First-principles data

When a Ga atom (bonded to 4 O at 1.84 to 1.90 Å) in amorphous InGaZnO4 of low density (4.75 g/cm³) (defect-free, quenched sample 2) is calculated with LAK on r2SCAN geometries (remark: such values missed their lab check; a learned potential made the glass), the ⁷¹Ga quadrupole coupling constant (C_Q) is 14.9 MHz.
We ran HSE06 on r2SCAN geometries on a Ga atom (bonded to 4 O; 3.53 Å from the defect) at interstitial H (charge -1; as H on metal; nearest metals Zn at 1.7 Å, In at 1.9 Å, Zn at 3.2 Å, Ga at 3.3 Å and Ga at 3.3 Å) in amorphous In-Ga-Zn-O (In:Ga:Zn = 1:1:2) (remark: such values missed their lab check; a learned potential made the glass; usually not the lowest form at this charge) and found that its ⁷¹Ga quadrupole coupling constant (C_Q) is -13.5 MHz.
We ran HSE06 on r2SCAN geometries on a Ga atom (bonded to 4 O; 3.13 Å from the defect) at interstitial H (charge +1; as a hydroxyl; nearest metals In at 2.6 Å, In at 2.8 Å, Ga at 2.8 Å, In at 2.9 Å and Ga at 3.1 Å) in amorphous In-Ga-Zn-O (In:Ga:Zn = 2:1:1) (remark: such values missed their lab check; a learned potential made the glass) and found that its ⁷¹Ga quadrupole coupling constant (C_Q) is 19.2 MHz.
When a Ga atom (with a share of the trapped electrons; neighbours O at 1.91, 1.93, 2.06 and 2.23 Å; nearest metal In at 2.68 Å; 1.56 Å from the defect) at an O vacancy (charge 0; the missing O was bonded to 1 In and 2 Ga; nearest metals Ga at 1.6 Å, In at 1.7 Å, Ga at 2.4 Å, Zn at 2.6 Å and In at 3.4 Å) in amorphous In-Ga-Zn oxide (In:Ga:Zn = 3:1:1) is calculated with r²SCAN (remark: such values missed their lab check; a learned potential made the glass), the ⁷¹Ga quadrupole coupling constant (C_Q) is 18.3 MHz and the EFG asymmetry parameter η is 0.12.
We ran HSE06 on r2SCAN geometries on a Ga atom (bonded to 5 O at 1.88 to 2.05 Å) in amorphous In-Ga-Zn-O (In:Ga:Zn = 2:2:1) (quenched, defect-free, sample ID 1) (remark: such values missed their lab check; a learned potential made the glass; the sign means little, as η is near 1) and found that its ⁷¹Ga quadrupole coupling constant (C_Q) is -26.0 MHz.
When a Ga atom (bonded to 5 O at 1.89 to 2.12 Å) in amorphous GaZnO_x (Ga/Zn = 1/2) (quenched, defect-free, sample ID 1) is calculated with HSE06 on r2SCAN geometries (remark: such values missed their lab check; a learned potential made the glass), the ⁷¹Ga quadrupole coupling constant (C_Q) is -24.6 MHz.
We ran LAK on r2SCAN geometries on a Ga atom (bonded to 4 O at 1.81 to 1.89 Å) (the higher in coupling of 2 such) in amorphous InGaO_x (In/Ga = 1/5) (quenched, defect-free, sample ID 2) (remark: such values missed their lab check; a learned potential made the glass) and found that its ⁷¹Ga quadrupole coupling constant (C_Q) is 18.6 MHz.
We ran LAK on r2SCAN geometries on a Ga atom (neighbours O at 1.82, 1.86 and 1.88 Å; H at 1.57 Å; nearest metal Zn at 3.04 Å; 1.57 Å from the defect) at interstitial H (charge -1; as H on metal; nearest metals Ga at 1.6 Å, Ga at 2.2 Å, Ga at 3.0 Å, Zn at 3.1 Å and Zn at 3.3 Å) in amorphous GaZnO_x (Ga/Zn = 1/1) (remark: such values missed their lab check; a learned potential made the glass; usually not the lowest form at this charge) and found that its ⁷¹Ga quadrupole coupling constant (C_Q) is 13.1 MHz and its EFG asymmetry parameter η is 0.44.
We ran LAK on r2SCAN geometries on a Ga atom (bonded to 5 O; 3.61 Å from the defect) at interstitial H (charge -1; as H on metal; nearest metals Ga at 1.7 Å, In at 2.0 Å, Ga at 3.3 Å, In at 3.3 Å and In at 3.4 Å) in amorphous InGaO_x (In/Ga = 1/1) (remark: such values missed their lab check; a learned potential made the glass; usually not the lowest form at this charge) and found that its ⁷¹Ga quadrupole coupling constant (C_Q) is 21.3 MHz.
When a Ga atom (bonded to 4 O; 3.89 Å from the defect) at an O vacancy (charge +2; the missing O was bonded to 3 Ga; nearest metals Ga at 2.3 Å, Ga at 2.4 Å, Ga at 2.7 Å, Ga at 3.0 Å and Ga at 3.3 Å) in amorphous-phase Ga<sub>2</sub>O<sub>3</sub> is calculated with HSE06 on r2SCAN geometries (remark: such values missed their lab check; a learned potential made the glass), the ⁷¹Ga quadrupole coupling constant (C_Q) is 11.2 MHz.
When a Ga atom (bonded to 4 O; 3.61 Å from the defect) at interstitial H (charge -1; as H on metal; nearest metals In at 1.8 Å, In at 2.2 Å, Zn at 2.4 Å, In at 2.5 Å and In at 3.1 Å) in amorphous In-Ga-Zn-O (In:Ga:Zn = 4:2:3) is calculated with r²SCAN (remark: such values missed their lab check; a learned potential made the glass; usually not the lowest form at this charge), the ⁷¹Ga quadrupole coupling constant (C_Q) is 15.3 MHz and the EFG asymmetry parameter η is 0.81.
When a Ga atom (bonded to 4 O; 3.66 Å from the defect) at an O vacancy (charge 0; the missing O was bonded to 1 In and 1 Ga; nearest metals Ga at 1.6 Å, In at 1.7 Å, Ga at 2.8 Å, Zn at 3.0 Å and Ga at 3.7 Å) in amorphous In-Ga-Zn-O (In:Ga:Zn = 1:4:1) is calculated with LAK on r2SCAN geometries (remark: such values missed their lab check; a learned potential made the glass), the ⁷¹Ga quadrupole coupling constant (C_Q) is -12.5 MHz.
We ran LAK on r2SCAN geometries on a Ga atom (bonded to 4 O; 3.58 Å from the defect) at an O vacancy holding one H (charge -1; as H on metal; the missing O was bonded to 2 Ga and 2 Zn; nearest metals Ga at 1.1 Å, Ga at 1.7 Å, Zn at 2.5 Å, Ga at 3.2 Å and Zn at 3.4 Å) in amorphous Ga-Zn oxide (Ga:Zn = 2:1) (remark: such values missed their lab check; a learned potential made the glass; metals trap two of the electrons, and in HSE06 such forms are almost never as stable as charge +1; includes a lasting rearrangement of the glass) and found that its ⁷¹Ga quadrupole coupling constant (C_Q) is 22.6 MHz.
We ran r2SCAN with semicore states on a Ga atom (bonded to 5 O at 1.82 to 1.99 Å) in amorphous In-Ga-Zn-O (In:Ga:Zn = 1:2:1) (quenched, defect-free, sample ID 1) (remark: such values missed their lab check; a learned potential made the glass) and found that its ⁷¹Ga quadrupole coupling constant (C_Q) is -17.0 MHz.
When a Ga atom (bonded to 4 O; 3.05 Å from the defect) at interstitial H (charge -1; as a hydroxyl; nearest metals Ga at 2.4 Å, In at 2.7 Å, In at 2.8 Å, Ga at 3.1 Å and Zn at 3.4 Å) in amorphous In-Ga-Zn-O (In:Ga:Zn = 1:3:2) is calculated with HSE06 on r2SCAN geometries (remark: such values missed their lab check; a learned potential made the glass; metals trap two of the electrons, and in HSE06 such forms are almost never as stable as charge +1), the ⁷¹Ga quadrupole coupling constant (C_Q) is 11.2 MHz.
When a Ga atom (bonded to 4 O at 1.83 to 1.86 Å) in amorphous In-Ga-Zn-O (In:Ga:Zn = 5:1:3) (quenched, defect-free, sample ID 2) is calculated with LAK on r2SCAN geometries (remark: such values missed their lab check; a learned potential made the glass), the ⁷¹Ga quadrupole coupling constant (C_Q) is 10.6 MHz.